First-principles data

r2SCAN+rVV10 predicts that the reaction Ge2H6(g) + Cl* → GeH3* + GeH3Cl(g) (exchange with a surface group; the two bonds swap partners) at a surface Si atom that is rebonded to a step on stepped Cl-covered Si(001)-(2×1) with SB steps of the rebonded type (4.73 nm² supercell) (remark: not checked against measurements; other bonds change too; the product isn't quite the equation's) has a reverse reaction barrier relative to the adsorbed product state of 0.72 eV. r²SCAN gives a threefold-coordinated Si atom (C_3≡Si•) near the interface of SiO<sub>2</sub> on polar 4H-SiC faces (0.8 Å into the 4H-SiC from interface 1, the Si face, (0001), of 4H-SiC against SiO2, total charge 0, reaction: Si-Cl + H2O → Si-OH + HCl) (remark: one path at one site in one model; an end point may not be fully relaxed; the path dips below its end; not checked against measurements) a reverse reaction barrier of 1.80 eV and a reaction energy ΔE<sub>r</sub> (E<sub>FS</sub> − E<sub>IS</sub>) of -0.28 eV. ωB97M-V//r2SCAN+rVV10 predicts that the ligand transfer F* + Sn(acac)2 → acac* + SnF(acac), which hands acac to a top La atom (originally bonded to 9 F) on LaF<sub>3</sub> (0001) (1.33 nm² supercell) (remark: r2SCAN+rVV10 missed its lab check on barriers; a higher saddle may lie on the way; a lower path may exist; the saddle covers only a later part of the step; the saddle covers only part of the step) has an activation energy of the reverse reaction, measured from the adsorbed products of 0.30 eV. RPBE//r2SCAN+rVV10 predicts that the reaction Ga(CH3)3(g) + H* → Ga(CH3)2* + CH4(g) (exchange with a surface group; the molecule's C atom bonds to the surface group's H atom, and the rest of the molecule stays on the surface) at a surface Ga atom on H-covered (0001) surface of GaN (θ_H = 0.75 ML, cell area 1.05 nm²) (remark: not checked against measurements; other bonds change too; the product isn't quite the equation's) has a reverse reaction barrier relative to the adsorbed product state of 1.08 eV. HISS predicts that a regular O atom near the interface of amorphous Al2O3 on bixbyite In2O3(001) (5.1 Å into the amorphous Al2O3 from interface 2, total charge +1, reaction: O-H → H on another O, sought towards the channel's middle) (remark: one path at one site in one model; not checked against measurements) has a reverse reaction barrier of 0.42 eV. HSE06-D3(BJ)//r2SCAN+rVV10 gives the reaction SiH4(g) → SiH3* + H* (dissociative adsorption) at the two atoms of one dimer (bare As and bare As) on adsorbate-free c(4×4)β GaAs(001) (middle dimer of the dimer group, 1.28 nm² slab cell) (remark: r2SCAN+rVV10 missed its lab check on barriers; other bonds change too) an activation energy of the reverse reaction of 0.76 eV. HSE gives a Ge dangling bond back-bonded to three Ge atoms near the HfO<sub>2</sub>/Ge(001) interface (0.7 Å into the Ge from interface 2, the lower (001) face of Ge against HfO2, total charge +1, reaction: Ge-H + H on an anion → bare Ge + H2) (remark: one path at one site in one model; the end was held apart, and is no minimum; the H2 is bound to the site; a doubtful saddle; no saddle lies above both ends; not checked against measurements) a reverse reaction barrier of 0.00 eV. HSE gives defect-free O site near the all-amorphous interface of Al<sub>2</sub>O<sub>3</sub> on In<sub>3</sub>GaZn<sub>2</sub>O<sub>8</sub> (3.2 Å into the amorphous Al2O3 from interface 2, total charge +1, reaction: O-H → H on another O, sought towards the channel's middle) (remark: one path at one site in one model; the bonds that change differ from those named; the products have a lower arrangement; not checked against measurements) a reverse reaction barrier of 0.94 eV and a reaction energy ΔE<sub>r</sub> (E<sub>FS</sub> − E<sub>IS</sub>) of 0.12 eV. RPBE gives near-interface O vacancy in GeO<sub>2</sub>/Ge(001) (0.6 Å into the amorphous GeO2 from interface 1, total charge 0, reaction: Ge-Ge + HF → Ge-F + H-Ge) (remark: one path at one site in one model; the bonds that change differ from those named; may include a change elsewhere in the stack; the products have a lower arrangement; not checked against measurements) a reverse reaction barrier of 1.16 eV and a reaction energy ΔE<sub>r</sub> (E<sub>FS</sub> − E<sub>IS</sub>) of -0.44 eV. HSE predicts that an O vacancy near the interface of Si4O5N2 on Si(001) (0.3 Å into the amorphous Si4O5N2 from interface 1, total charge +1, reaction: Si-H-Si → Si-Si + H on a nearby anion) (remark: one path at one site in one model; an end point may not be fully relaxed; more than one step, with one saddle converged; the products have a lower arrangement; not checked against measurements) has a reverse reaction barrier of 0.52 eV. ωB97M-V//r2SCAN+rVV10 predicts that the reaction N-H* + N-SiH2Cl* → (N)2SiH2* + HCl (later ligand exchange; following N-H* + SiH2Cl2 → N-SiH2Cl* + HCl; the grafted Si is bonded to one NH of the surface) on β-Si3N4(0001) with 6.0 NH2 and 6.0 NH per nm² (1.50 nm² cell) (remark: r2SCAN+rVV10 missed its lab check on barriers; may be largely strain; other bonds change too) has a reverse reaction barrier relative to the adsorbed product state of 0.84 eV and an overall barrier height, largest energy difference between any state and a later, higher one, counting desorption of 1.86 eV. HSE gives a Ga dangling bond (backed by three N) near the interface of HfO2 on GaN(0001) (0.7 Å into the GaN from interface 1, the Ga face, (0001), of GaN against HfO2, total charge 0, reaction: Ga• + H2 → Ga-H + H) (remark: one path at one site in one model; the end was held apart, and is no minimum; the released atom ends up bonded, not free; a doubtful saddle; no saddle lies above both ends; not checked against measurements) a reverse reaction barrier of 0.00 eV. HSE06-D3(BJ)//r2SCAN+rVV10 predicts that the reaction O-Hf(NEt2)3* → O-HfH(NEt2)2* + EtN=CHMe (β-hydride elimination; following O-H* + Hf(NEt2)4 → O-Hf(NEt2)3* + HNEt2; the grafted Hf is bonded to one O and one OH of the surface) on α-cristobalite SiO<sub>2</sub>(101) with single silanols (one OH per surface Si) at 4.9 per nm² (1.63 nm² supercell) (remark: not checked against measurements; other bonds change too) has a reverse reaction barrier relative to the adsorbed product state of 0.22 eV. r²SCAN gives a regular Al-O bond near the interface of Al2O3 on Ga-terminated GaAs(001) (1.2 Å into the amorphous Al2O3 from interface 1, the upper cation-terminated (001) face of GaAs against Al2O3, total charge 0, reaction: Al-O + HF → Al-F + H-O) (remark: one path at one site in one model; the bonds that change differ from those named; may include a change elsewhere in the stack; not checked against measurements) a reverse reaction barrier of 1.58 eV. r2SCAN+rVV10 gives the etch step *TiCl3 + HCl(g) → *TiCl3-Cl + H (on 1 O) (HCl splitting its H-Cl bond; once the site has reacted with 3 HCl) on clean anatase TiO<sub>2</sub>(101) (1.16 nm² supercell) (remark: not checked against measurements; a higher saddle may lie on the way; a lower path may exist; other bonds change too; the product isn't quite the equation's; the saddle covers only a later part of the step; the saddle covers only part of the step; the saddle may be that of another motion) an activation energy of the reverse reaction of 0.69 eV. rev-vdW-DF2//r2SCAN+rVV10 predicts that the etch step *AlF2 + HCl(g) → *AlF2-Cl + H (on 1 N) (HCl splitting its H-Cl bond) on AlN(0001), with three F for every four top Al atoms (1.00 nm² supercell) (remark: not checked against measurements; a higher saddle may lie on the way; a lower path may exist; other bonds change too; the polar slab has an unscreened field; the product isn't quite the equation's; the saddle covers only a later part of the step; the saddle covers only part of the step) has an activation energy of the reverse reaction of 0.75 eV.